Simulation summary

We ran r²SCAN on Na2PtH6 (Fm-3m) and found that its enthalpy of formation is -0.44 eV per atom.